Task: estimate the r²SCAN result for Cd on a lattice site (Cd$_{\mathrm{Ag}}$) in metallic silver (Fm-3m, No. 225) (remark: not checked against measurements).
Answer: solution energy of Cd relative to bulk Cd -0.20 eV

Task: estimate the r2SCAN+rVV10 result for one HF molecule in amorphous SiO2 of ordinary density, built by bond switching (at one cell's lowest site, centred 2.63 Å from the nearest atom of the undisturbed glass, closest contact H to O 1.70 Å) (remark: not checked against measurements; the glass is a bond-switching model).
Answer: binding energy of the dissolved species in the host (free gas as zero, negative if bound) -0.60 eV and zero-point energy (ZPE) contribution to the energy of solution 0.07 eV

Task: estimate the RPBE on rescaled r2SCAN geometries result for F in an interstitial position (F$_{\mathrm{i}}$) in Ni$_2$Al$_3$ (P-3m1, No. 164) (lowest-energy site, F coordinated by 2 Al, host Ni atoms relaxed off their lattice sites, F$_2$(g) reference) (remark: not checked against measurements).
Answer: dissolution energy neglecting zero-point vibrations -2.14 eV and solution energy with zero-point vibrational energy (ZPVE) evaluated at the r2SCAN level -2.11 eV

Task: estimate the HSE06 on r2SCAN geometries result for an interstitial Pd impurity in hydrogenated silicon carbonitride dielectric (amorphous SiCN:H, [H] = 39 at.%) (charge state q = 0, lowest-energy site per supercell, averaged over supercells) (remark: not checked against measurements; the glass is a bond-switching model).
Answer: insertion energy relative to an isolated Pd atom -2.41 eV

Task: estimate the PBEsol on r2SCAN geometries result for Sn substituting for Hf (Sn$_{\mathrm{Hf}}$) in hafnium(III) nitride (Fm-3m, No. 225) (chemical potentials bounded by the elemental phases or spontaneous vacancy formation, competing compounds not considered) (remark: not checked against measurements).
Answer: dissolution energy of Sn from bulk Sn (Hf-rich) 6.13 eV and dissolution energy of Sn from bulk Sn (N-rich) 4.23 eV

Q: What does r²SCAN give for one Rh atom inserted into a silicon-rich a-SiN:H network containing 13% hydrogen (q = +1, E$_F$ = E$_g$/2 above the VBM, average of the lowest-energy sites of all cells) (remark: not checked against measurements; the glass is a bond-switching model; the glass settled further in some cells)?
A: The solution energy referenced to bulk Rh is 1.03 eV and the insertion energy relative to an isolated Rh atom is -4.38 eV.

Q: What does PBEsol on r2SCAN geometries give for interstitial In in amorphous Zr$_2$Al$_2$O$_7$ (charge state q = 0, lowest-energy site per supercell, averaged over supercells) (remark: not checked against measurements; a learned potential made the glass; charge or spin leaves the guest in some cells)?
A: The solution energy referenced to bulk In is 2.42 eV and the insertion energy relative to an isolated In atom is -0.30 eV.

Q: What does r²SCAN give for Ag in an interstitial position (Ag$_{\mathrm{i}}$) in molybdenum monophosphide (P-6m2, No. 187) (remark: not checked against measurements)?
A: The solution energy of Ag relative to bulk Ag is 7.49 eV.

Task: estimate the PBEsol on r2SCAN geometries result for interstitial Ni in amorphous GeS$_2$ (q = +2, E$_F$ = E$_g$/2 above the VBM, average of the lowest-energy sites of all cells) (remark: not checked against measurements; a learned potential made the glass; the guest binds to a flaw of the glass in some cells).
Answer: solution energy referenced to bulk Ni 1.13 eV and insertion energy relative to an isolated Ni atom -4.33 eV

Q: What does r2SCAN+rVV10 give for one triplet O2 molecule in Si-rich a-SiN:H with 13 at.% H (Si$_{52}$N$_{56}$H$_{16}$ model) (deepest energy well in a single cell, centered 2.57 Å from the closest atom of the undisturbed matrix, with a closest contact of 2.53 Å between O and H) (remark: not checked against measurements; the glass is a bond-switching model; the search can miss sites where the gas takes an electron or reacts)?
A: The binding energy of the dissolved species in the host (free gas as zero, negative if bound) is -0.29 eV and the zero-point energy (ZPE) contribution to the energy of solution is 0.03 eV.

Q: What does r²SCAN give for Ir substituting for Zr (Ir$_{\mathrm{Zr}}$) in zirconium(III) nitride (Fm-3m, No. 225) (chemical potentials bounded by the elemental phases or spontaneous vacancy formation, competing compounds not considered) (remark: not checked against measurements)?
A: The dissolution energy of Ir from bulk Ir (Zr-rich) is 5.00 eV and the dissolution energy of Ir from bulk Ir (N-rich) is 2.79 eV.

Task: estimate the r²SCAN result for an interstitial Au impurity in hydrogenated silicon carbonitride dielectric (amorphous SiCN:H, [H] = 39 at.%) (q = -1, E$_F$ = E$_g$/2 above the VBM, average of the lowest-energy sites of all cells) (remark: not checked against measurements; the glass is a bond-switching model).
Answer: solution energy referenced to bulk Au 1.09 eV and insertion energy relative to an isolated Au atom -2.34 eV

Q: What does r2SCAN+rVV10 give for one triplet O2 molecule in glassy MgAl$_2$O$_4$ (deepest energy well in a single cell, centered 2.47 Å from the closest atom of the undisturbed matrix, with a closest contact of 2.32 Å between O and Al) (remark: not checked against measurements; a learned potential made the glass; the search can miss sites where the gas takes an electron or reacts; the gas is partly an ion, which semilocal DFT favours)?
A: The binding energy of the dissolved species in the host (free gas as zero, negative if bound) is 1.16 eV and the zero-point energy (ZPE) contribution to the energy of solution is 0.05 eV.

Task: estimate the r²SCAN result for an extra Hf atom in amorphous W36Si14N50 (relaxed from the largest voids, mean over sites) (remark: not checked against measurements; a learned potential made the glass; an estimate, as the glass settled further at some sites).
Answer: solution energy referenced to bulk Hf -2.79 eV

Task: estimate the r²SCAN result for Ga on N's site in Ti2CN (I41/amd) (an ordered alloy) (remark: not checked against measurements).
Answer: heat of solution of gallium (references: bulk Ga, N$_2$) 6.89 eV

Task: estimate the r²SCAN result for Os on Nb's site in NbSi2 (P6222) (remark: not checked against measurements).
Answer: defect formation energy of dissolved Os, chemical potentials fixed by bulk Os and bulk Nb 1.31 eV

Task: estimate the optB86b-vdW on r2SCAN geometries result for Ir on N's site in Ti2N (P42/mnm) (remark: not checked against measurements).
Answer: heat of solution of iridium (references: bulk Ir, N$_2$) 6.93 eV

Q: What does optB86b-vdW on r2SCAN geometries give for Sb substituting for W (Sb$_{\mathrm{W}}$) in tungsten monocarbide (P-6m2, No. 187) (remark: not checked against measurements)?
A: The defect formation energy of dissolved Sb, chemical potentials fixed by bulk Sb and bulk W is 6.30 eV.

Q: What does r²SCAN give for interstitial Mo in amorphous ZrSiO$_4$ (q = +3, E$_F$ = E$_g$/2 above the VBM, average of the lowest-energy sites of all cells) (remark: not checked against measurements; a learned potential made the glass)?
A: The solution energy referenced to bulk Mo is 1.29 eV and the insertion energy relative to an isolated Mo atom is -4.32 eV.

Q: What does r²SCAN give for Pt in an interstitial position (Pt$_{\mathrm{i}}$) in Ta$_4$N$_3$ (I4/mmm, No. 139) (rock-salt (B1) derivative with ordered vacancies) (remark: not checked against measurements; the ideal crystal is unstable in this method)?
A: The solution energy of Pt relative to bulk Pt is 4.64 eV.

Task: estimate the RPBE on r2SCAN geometries result for Sb substituting for Al (Sb$_{\mathrm{Al}}$) in scandium trialuminide (Pm-3m, No. 221) (chemical potentials bounded by the elemental phases or spontaneous vacancy formation, competing compounds not considered) (remark: not checked against measurements).
Answer: dissolution energy of Sb from bulk Sb (Al-rich) 0.88 eV and dissolution energy of Sb from bulk Sb (Sc-rich) 0.30 eV

Q: What does PBEsol on r2SCAN geometries give for interstitial Pt in amorphous Hf$_{41}$Si$_{11}$N$_{48}$ (relaxed from the largest voids, site-averaged) (remark: not checked against measurements; a learned potential made the glass)?
A: The solution energy referenced to bulk Pt is -0.90 eV.

Task: estimate the r2SCAN on r2SCAN+rVV10 geometries result for one N2 molecule in glassy HfAl$_2$O$_5$ (deepest energy well in a single cell, centered 0.98 Å from the closest atom of the undisturbed matrix, with a closest contact of 2.36 Å between N and Hf) (remark: not checked against measurements; a learned potential made the glass; bonds of the glass change; for the intact gas, which may also react with the glass).
Answer: binding energy of the dissolved species in the host (free gas as zero, negative if bound) 1.20 eV

Task: estimate the DD-PBE0 on r2SCAN geometries result for an extra Ge atom in amorphous La2O3 (charge +2, Fermi level at mid-gap, mean over cells' lowest sites) (remark: not checked against measurements; a learned potential made the glass; the glass settled further in some cells; this method may prefer other sites).
Answer: insertion energy relative to an isolated Ge atom -4.89 eV